Simulation summary

(001)-oriented tetragonal N5 Ti4 surface in No. 87 / r2SCAN meta-GGA / work function: 3.85 eV
(001)-oriented orthorhombic Bi1 Nb6 Sb1 surface in No. 69 / r2SCAN meta-GGA / work function: 3.54 eV
(110)-oriented tetragonal C2 Ni1 Ta2 surface in No. 139, spin-restricted / r2SCAN meta-GGA / work function: 4.09 eV
(11-20)-oriented hexagonal As2 Ba1 Ge6 In2 surface in No. 194 / r2SCAN meta-GGA / work function: 4.15 eV
(101)-oriented tetragonal Nb1 Tc2 surface in No. 139 / r2SCAN meta-GGA / work function: 4.38 eV
(102)-oriented tetragonal B2 Fe5 Si1 surface in No. 140 / r2SCAN meta-GGA / work function: 4.67 eV
(101)-oriented C11b niobium disilicide surface / r2SCAN meta-GGA / work function: 4.85 eV [experiment: NbSi2 (P6222): work function 4.19 eV (298 K)]
(110)-oriented tetragonal Lu1 Ni4 Sn2 surface in No. 140, spin-restricted / r2SCAN meta-GGA / work function: 3.77 eV
(001)-oriented monoclinic cobalt monogermanide surface in No. 14 / r2SCAN meta-GGA / work function: 4.50 eV
(11-2)-oriented monoclinic iron palladium surface in No. 11 / r2SCAN meta-GGA / work function: 4.57 eV
NaCdInBi2 in P2/m, (310) surface / r2SCAN+rVV10 / work function: 3.94 eV
(10-11)-oriented trigonal Al2 Ir1 O6 surface in No. 162 / r2SCAN meta-GGA / work function: 6.63 eV
(111)-oriented monoclinic As2 Co1 Cr1 Ti2 surface in No. 11 / r2SCAN+rVV10 / work function: 3.96 eV
Ta2MnB4 in Immm, (015) surface / r2SCAN meta-GGA / work function: 4.87 eV
(01-12)-oriented trigonal Be1 Mn6 Nb4 Ni1 surface in No. 164, spin-restricted / DFT (PBEsol) / work function: 4.22 eV
(100)-oriented orthorhombic Ge1 O4 Pd1 surface in No. 65 / r2SCAN meta-GGA / work function: 7.01 eV
Hf2ZrNi9 in R-3m, (02-21) surface, no spin / r2SCAN meta-GGA / work function: 4.40 eV
(012)-oriented monoclinic cobalt monosilicide surface in No. 14, spin-restricted / r2SCAN meta-GGA / work function: 4.82 eV [experiment: CoSi (P213): work function 4.87 eV (polycrystal)]
Co6PdPt in Fm-3m, (110) surface / DFT (PBEsol) / work function: 4.72 eV
Y2RhSb in Pnma, (102) surface / r2SCAN meta-GGA / work function: 3.24 eV
FeB in Cmcm, (111) surface / r2SCAN meta-GGA / work function: 5.03 eV [experiment: FeB (Pnma): work function 3.6 eV]
(010)-oriented monoclinic Co1 Ni2 Si3 V3 surface in No. 14 / r2SCAN meta-GGA / work function: 4.11 eV
Nb2V5BeSiB4 in P4/mcc, (103) surface / r2SCAN meta-GGA / work function: 4.30 eV
(20-1)-oriented monoclinic Cr5 S8 surface in No. 12 / r2SCAN meta-GGA / work function: 5.14 eV
(110)-oriented full-Heusler Ni2NbSn surface, spin-restricted / r2SCAN meta-GGA / work function: 4.62 eV
(10-17)-oriented rhombohedral Co1 La1 Si2 surface in No. 166, spin-restricted / r2SCAN meta-GGA / work function: 3.40 eV
(100)-oriented tetragonal Au1 Cu1 Ni2 Pd4 surface in No. 123 / r2SCAN meta-GGA / work function: 4.89 eV
(201)-oriented orthorhombic C1 Mo4 P2 surface in No. 55 / r2SCAN meta-GGA / work function: 4.44 eV
V3Mn2C4 in P-3m1, (01-13) surface / r2SCAN meta-GGA / work function: 4.25 eV
(111)-oriented orthorhombic Al2 Fe1 Rh1 surface in No. 59 / r2SCAN meta-GGA / work function: 4.76 eV
(210)-oriented monoclinic Cr1 Ge2 Ti1 V1 Zr1 surface in No. 11 / r2SCAN meta-GGA / work function: 4.39 eV
Li2VMo3N6 in P63/mcm, (0001) surface / r2SCAN meta-GGA / work function: 2.58 eV